compound; case; functional; remark; result
gas-phase reaction CH3CH(CH3)NCH2 → CH3CHCH3 + CH2N; -; optB88-vdW//PBE0-D3(BJ); not checked against measurements; reaction enthalpy at 298 K 291.0 kJ/mol
second intermediate in the aqueous cleavage of the Ge-Si bond of GeH(GeH3)2-SiH3 (a cluster model of SiGe) by F⁻; "3 further explicit waters, etchant at 1 mol/L, direct path with no adduct; at this point: with the bond broken and a new group on the center"; B3LYP-D4/C-PCM; -; Ge-Si distance (bond to the leaving group) 4.506 Å